Calculated properties

At the r2SCAN molecular dynamics level, one impact of a neutral 5 eV F atom on bare Cu(111) (incident along the normal, on a line that passes 0.71 Å from Cu at the top and 1.90 Å from Cu at the top, slab at 0 K) (remark: one trajectory, not a mean) shows a greatest depth of the F (below the host's highest atom, negative above it) of -1.02 Å and a closest approach of the projectile to any Cu atom of 1.36 Å.